TiO2 in non-crystalline form, one Ar atom, at one cell's bottleneck, in a ring of 5 Ti and 5 O atoms, centred 1.62 Å from the nearest atom of the undisturbed glass, closest contact Ar to O 2.44 Å, at the transition state by r2SCAN+rVV10 (remark: a learned potential made the glass; bonds of the glass change) => Bader charge on Ar 0.01 e, displacement of the most displaced atom of the amorphous host 0.88 Å, energy cost of deforming the glass 1.80 eV
SiO2 in non-crystalline form, one Ar atom, at one cell's bottleneck, in a ring of 7 Si and 7 O atoms, centred 2.2 Å from the nearest atom of the undisturbed glass, closest contact Ar to O 2.57 Å, at the transition state by r2SCAN+rVV10 (remark: a learned potential made the glass) => Bader charge on Ar -0.01 e, displacement of the most displaced atom of the amorphous host 0.39 Å, energy cost of deforming the glass 0.46 eV
Nb2O5 in non-crystalline form, one Ar atom, at one cell's bottleneck, in a ring of 6 Nb and 6 O atoms, centred 1.82 Å from the nearest atom of the undisturbed glass, closest contact Ar to O 2.63 Å, at the transition state by r2SCAN+rVV10 (remark: a learned potential made the glass; bonds of the glass change; the top is approximate, as no saddle converged) => Bader charge on Ar -0.01 e, displacement of the most displaced atom of the amorphous host 0.81 Å, energy cost of deforming the glass 0.91 eV